First-principles data

1. γ-InSe [R3m], interstitial Ta: HSE06 hybrid DFT (remark: a lower state may be missing; spin-orbit coupling matters here, and is left out; less sure for a partly filled d or f shell; a charge may not be stable; this method missed its lab check) transition level above valence band (+3/+2) 0.23 eV, transition level below conduction band (+3/+2) 0.93 eV
2. alpha-GeSe [Pnma], La on Ge's site: r2SCAN+rVV10 with HSE06 band edges + a hydrogenic model with r2SCAN's band mass (remark: less sure for a partly filled d or f shell; this method missed its lab check) transition level above valence band (+1/0) 1.35 eV, transition level below conduction band (+1/0) 0.01 eV
3. zinc blende boron phosphide [F-43m], point defect Co_i: HSE06 hybrid DFT (remark: a lower state may be missing; less sure for a partly filled d or f shell; a charge may not be stable; this method missed its lab check) transition level above valence band (0/-1) 1.86 eV, transition level below conduction band (0/-1) 0.10 eV
4. interstitial Y in amorphous SiO2, mean over cells' lowest sites: DD-PBE0 on r2SCAN geometries (remark: not checked against measurements; a learned potential made the glass; charge or spin leaves the guest in some cells) transition level above valence band (+3/+2) 4.87 eV, transition level above valence band (+2/+1) 5.01 eV
5. β-silicon nitride [P63/m], point defect Pt_Si, in its lowest form at each charge: HSE06 hybrid DFT (remark: not checked against measurements) transition level above valence band (+1/0) 0.83 eV, pressure coefficient of the transition level's height above the valence band (+1/0) 0 meV/GPa, pressure coefficient of the transition level's depth below the conduction band (+1/0) 14 meV/GPa
6. C (carbon) [Fd-3m], Al_C-O_C complex, in its lowest form at each charge: DD-r2SCAN transition level above valence band (+1/0) 1.04 eV, pressure coefficient of the transition level's height above the valence band (+1/0) 7 meV/GPa, pressure coefficient of the transition level's depth below the conduction band (+1/0) -1 meV/GPa
7. PbZrO3 [Pbam], Ag on Pb's site, on the 4h site with 8 O neighbours at a mean 2.73 Å: HSE06 hybrid DFT (remark: less sure for a partly filled d or f shell; the host's gap is unsure) transition level above valence band (+1/-1) 0.55 eV, transition level below conduction band (+1/-1) 3.34 eV
8. ordered Hf0.5Zr0.5O2 [Cmmm], point defect Fe_Hf: r2SCAN with HSE06 band edges (remark: less sure for a partly filled d or f shell; a charge may not be stable; the carriers may be the host's own; the host's gap may be too narrow; this method missed its lab check) transition level above valence band (-2/-3) 5.14 eV, transition level below conduction band (-2/-3) 0.16 eV
9. anatase titanium dioxide, point defect Sn_Ti, in its lowest form at each charge: HSE06 hybrid DFT (remark: not checked against measurements) transition level above valence band (+1/0) 0.60 eV, pressure coefficient of the transition level's height above the valence band (+1/0) -8 meV/GPa, pressure coefficient of the transition level's depth below the conduction band (+1/0) 7 meV/GPa
10. adsorbed K atom (K_ad) on free-standing monolayer 1T-HfS2: HSE06 hybrid DFT (remark: a shallow level, mostly set by the cell's size; depends on the cell's size; such values missed their lab check) transition level above valence band (+1/0) 1.92 eV, transition level below conduction band (+1/0) 0.26 eV, transition level relative to the vacuum level (+1/0) -5.13 eV
11. interstitial O in loosely packed, low-density amorphous InGaZnO4 (4.75 g/cm³), at a site where it rests at charge 0 as a peroxide ion, with O bonded to Ga at 1.91 Å, Zn at 2.03 Å, and O bonded to Ga at 1.89 Å, Zn at 2.20 Å: HSE06 (relaxed in HSE06) (remark: a learned potential made the glass; not checked against measurements, and a related check on crystals missed; one site in one model) transition level above valence band (0/-2) 1.75 eV
12. an extra Ga atom in fluorosilicate glass (SiOF) with 7% F, mean over cells' lowest sites: r2SCAN+rVV10 on r2SCAN geometries (remark: not checked against measurements; the glass is a bond-switching model; inside a band) transition level above valence band (+3/+1) -0.03 eV
13. In4AsP3 [P-43m], Ge on P's site, an ordered alloy: HSE06 hybrid DFT (remark: not converged with the cell's size; not checked against measurements) transition level above valence band (0/-1) 0.17 eV, transition level below conduction band (0/-1) 0.98 eV
14. MgO (magnesium oxide), point defect Rh_Mg: G0W0@r2SCAN + r2SCAN relaxation energies (remark: less sure for a partly filled d or f shell; the host's gap may be too narrow; not converged with the cell's size; not checked against measurements) transition level above valence band (+1/0) 4.35 eV
15. B-niobium pentoxide [C2/c], point defect Li_i: r2SCAN with HSE06 band edges + a polaron self-interaction correction (remark: a lower state may be missing; the host's gap is unsure) transition level above valence band (+1/0) 3.89 eV, transition level below conduction band (+1/0) 0.17 eV
16. 3C-silicon carbide [F-43m], point defect Cd_Si: HSE06 hybrid DFT transition level above valence band (+1/0) 0.59 eV, transition level below conduction band (+1/0) 1.63 eV, transition level above valence band (0/-1) 1.02 eV, transition level below conduction band (0/-1) 1.21 eV, transition level above valence band (-1/-2) 1.48 eV, transition level below conduction band (-1/-2) 0.75 eV
17. ZrO2 (zirconia) [P42/nmc], point defect Ni_Zr: G0W0@r2SCAN + r2SCAN relaxation energies (remark: less sure for a partly filled d or f shell; a charge may not be stable; the host's gap may be too narrow; not converged with the cell's size; not checked against measurements) transition level above valence band (+5/+4) 0.69 eV
18. GaN (gallium nitride), point defect O_i, net spin 1 μB at charge -1 and 0 μB at charge -2, in a metastable form at charge -2: HISS (remark: one charge is never the lowest (negative U); this method missed its lab check) transition level above valence band (-1/-2) 2.96 eV, transition level below conduction band (-1/-2) 1.10 eV
19. platinum adatom defect on an unsupported buckled honeycomb arsenic monolayer: r2SCAN+rVV10+SOC (remark: depends on the cell's size; such values missed their lab check) transition level above valence band (-1/-2) 2.29 eV, transition level below conduction band (-1/-2) -0.50 eV, transition level relative to the vacuum level (-1/-2) -3.25 eV
20. diamond-cubic Ge [Fd-3m], Bi on Ge's site next to a vacancy of Ge, net spin 2 μB at charge -1 and 1 μB at charge -2: r2SCAN meta-GGA (remark: the spin is unsure; depends on the cell's size; this method missed its lab check) transition level above valence band (-1/-2) 0.25 eV, transition level below conduction band (-1/-2) 0.19 eV
21. ZrSiO4 (zirconium silicate) [I41/amd], point defect H_i, in its lowest form at each charge: DD-r2SCAN (remark: not checked against measurements) transition level above valence band (+1/-1) 5.49 eV, pressure coefficient of the transition level's height above the valence band (+1/-1) 3 meV/GPa, pressure coefficient of the transition level's depth below the conduction band (+1/-1) 24 meV/GPa
22. interstitial Mo in amorphous Zn2SiO4, mean over cells' lowest sites: r2SCAN meta-GGA (remark: not checked against measurements; a learned potential made the glass) transition level above valence band (+4/+3) 0.68 eV
23. cubic BAs [F-43m], interstitial W: G0W0@r2SCAN + r2SCAN relaxation energies (remark: a lower state may be missing; spin-orbit coupling matters here, and is left out; less sure for a partly filled d or f shell; a charge may not be stable; not converged with the cell's size; not checked against measurements) transition level above valence band (+2/+1) 0.16 eV
24. an adatom of Ni on free-standing monolayer 1T-PtS2: rev-vdW-DF2 (remark: the same atoms are lower as another defect; such values missed their lab check) transition level above valence band (+1/0) 0.29 eV, transition level below conduction band (+1/0) 1.47 eV, transition level relative to the vacuum level (+1/0) -6.27 eV, transition level above valence band (0/-1) 1.91 eV, transition level below conduction band (0/-1) -0.15 eV, transition level relative to the vacuum level (0/-1) -4.65 eV